First-principles data

Crystal & Space group & Method & Average distance from the Sn site to its 5 nearest neighbors [angstrom] \\
\hline
HfSn3O8 & Pm & PBEsol & 2.061 \\
ordered SrZn$_{0.5}$Cd$_{1.5}$SnSi & C2 & r2SCAN & 2.819 \\